DFT results

In2Sc3Se6 [C2/m], (010) surface, 5.8 Å film by HSE (remark: doubtful: it includes the strain energy of another functional's geometry) -> γ_surf 0.81 J/m²
Co5Ga4Al [P4/mmm], (110) surface, 8.0 Å film by HSEsol (remark: doubtful: it includes the strain energy of another functional's geometry) -> γ_surf 2.16 J/m²
Rh2MoO6 [P42/mnm], (001) surface, 18.0 Å film by HSE (remark: doubtful: it includes the strain energy of another functional's geometry) -> γ_surf 1.54 J/m²
CeGe2Rh2 [I4/mmm], (100) surface, 4.1 Å film by LDA+SOC (remark: doubtful: it includes the strain energy of another functional's geometry) -> γ_surf 1.70 J/m²